HSE06 + spin-orbit coupling predicts that hole carriers in RbGeIO6 (#149) (remark: The holes are so heavy that they may hop rather than move in bands, which the calculation assumes) has a Seebeck coefficient S at T = 900 K and doping concentration 1e+18 cm⁻³ of 914 μV K⁻¹, a Seebeck coefficient S at T = 900 K and doping concentration 1e+19 cm⁻³ of 716 μV K⁻¹, a Seebeck coefficient S at T = 900 K and doping concentration 1e+20 cm⁻³ of 518 μV K⁻¹ and a Seebeck coefficient S at T = 900 K and doping concentration 1e+21 cm⁻³ of 318 μV K⁻¹.

r²SCAN + spin-orbit coupling gives hole carriers in La2O2Se (#164) a Seebeck coefficient S at T = 900 K and doping concentration 1e+18 cm⁻³ of 687 μV K⁻¹, a Seebeck coefficient S at T = 900 K and doping concentration 1e+19 cm⁻³ of 489 μV K⁻¹, a Seebeck coefficient S at T = 900 K and doping concentration 1e+20 cm⁻³ of 296 μV K⁻¹ and a Seebeck coefficient S at T = 900 K and doping concentration 1e+21 cm⁻³ of 133 μV K⁻¹.

HSE06 + spin-orbit coupling predicts that electrons in IrBiAs (P21/c) has a Seebeck coefficient S at T = 900 K and doping concentration 1e+18 cm⁻³ of 18 μV K⁻¹, a Seebeck coefficient S at T = 900 K and doping concentration 1e+19 cm⁻³ of -110 μV K⁻¹, a Seebeck coefficient S at T = 900 K and doping concentration 1e+20 cm⁻³ of -199 μV K⁻¹ and a Seebeck coefficient S at T = 900 K and doping concentration 1e+21 cm⁻³ of -96 μV K⁻¹.

r²SCAN + spin-orbit coupling gives holes in corundum-type In2O3 (R-3c) a Seebeck coefficient S at T = 900 K and doping concentration 1e+18 cm⁻³ of 932 μV K⁻¹, a Seebeck coefficient S at T = 900 K and doping concentration 1e+19 cm⁻³ of 734 μV K⁻¹, a Seebeck coefficient S at T = 900 K and doping concentration 1e+20 cm⁻³ of 536 μV K⁻¹ and a Seebeck coefficient S at T = 900 K and doping concentration 1e+21 cm⁻³ of 339 μV K⁻¹.